{"formula": "elementary step SiH3CH3* ⟶ CH3* + SiH3* on NiSi2(111) (Si termination) precovered with 5.2 CH2CHCH2/nm²", "case": "1.15 nm² surface supercell", "xc": "RPBE//rev-vdW-DF2", "remark": "the layer has a lower arrangement that the search missed; the barrier may be too high, as the path starts above the reactants' lowest state; the layer rearranges into a higher form than its reference, and a lower one may exist; the search may have missed a lower arrangement of the layer", "apparent activation energy relative to the gas-phase reactant [eV]": 4.26}
{"formula": "barium-doped Hf0.5Zr0.5O2 in the polar Pca2_1 phase, Ba on 3.12% of cation sites with compensating V_O on 1.56% of O sites", "case": "(111) film with ε_xx = ε_yy = -2% in the film plane, one Zr16Hf15BaO63 SQS supercell, homogeneous reversal, former spacer layers carrying the polarization afterwards and former polar layers acting as spacers", "xc": "r²SCAN+rVV10", "remark": "this method missed its lab check; real films switch at far lower fields", "forward intrinsic coercive field (maximum-slope estimate from the switching path) [MV/cm]": 10.0, "ideal coercive field from the steepest point of the switching energy profile, backward [MV/cm]": 4.5}